First-principles data

amorphous phase of SiO2, reaction Si-O + HBr → Si-Br + H-O of one molecule with one Si-O bond, average of 3 typical bonds / rev-vdW-DF2 on r2SCAN+rVV10 geometries (remark: the same calculation in r2SCAN+rVV10 missed its lab check on reaction energies; a learned potential made the glass; at some sites the attacked bond doesn't fully break) / reaction energy (from the free gas and the empty glass, negative if favourable): 1.22 eV
InGaZnO4 (amorphous), O atom (bonded to 4 Zn at 1.94 to 2.11 Å), undefected host, quenched structure no. 2 / HSE06 on r2SCAN geometries (remark: such values missed their lab check; a learned potential made the glass) / quadrupole coupling C_Q of ¹⁷O: 1.71 MHz
hafnium(IV) oxide in #14, monoclinic baddeleyite, a < b < c, β = 100°, under uniaxial compressive stress along [010] / r2SCAN meta-GGA / lowest phonon frequency (over a small supercell's wavevectors without the translations, negative if imaginary, at 8% compressive strain): 2.59 THz / lowest phonon frequency (over a small supercell's wavevectors without the translations, negative if imaginary, at 9% compressive strain): 2.53 THz
Si(001)-(2×1):H surface with SB steps of the rebonded type, bare only at the reaction site, reaction AsH3(g) → AsH2* + H* (dissociative adsorption) at the two atoms of the upper terrace's last dimer (bare Si and bare Si), 4.73 nm² surface cell / r2SCAN+rVV10 / As-Si distance at the transition state (a bond that the reaction forms): 2.43 Å / H-Si distance at the transition state (a bond that the reaction forms): 2.28 Å / As-H distance at the transition state (a bond that the reaction breaks): 1.60 Å / lower bound on the transition state's imaginary frequency: 811 cm-1
CH3CC adsorbed on Ru(10-15) / r2SCAN+rVV10//rev-vdW-DF2 (remark: the same calculation in rev-vdW-DF2 missed its lab check) / formation energy (against CH4(g) and H2(g)): 1.93 eV